First-principles data

[LAK] Ge1 O8 Si2 Sn1 [Immm, no. 71]: volume = 9 Å³/atom
[PBEsol] Ag2 Ga1 In1 O4 [Pmma, no. 51]: volume = 13 Å³/atom
[r2SCAN+SOC] Au1 Br1 Cl3 K2 [Amm2, no. 38]: volume = 31 Å³/atom
[r2SCAN] Al2 Ga1 In1 P4 [P-42m, no. 111]: volume = 22 Å³/atom
[vdW-DF3-opt2] Cd1 Cl6 Cs1 Y1 [P312, no. 149]: volume = 34 Å³/atom
[PBEsol] Ga2 Mg1 Sr1 Zn1 [I-4m2, no. 119], +1.5% biaxial strain parallel to (110): volume = 22 Å³/atom
[r2SCAN] As1 Bi1 O1 Sr4 [I4mm, no. 107]: volume = 30 Å³/atom
[PET-MAD-S 1.6 (machine-learned potential)] Al3 Pd1 Sr1 [Fmm2, no. 42]: volume = 21 Å³/atom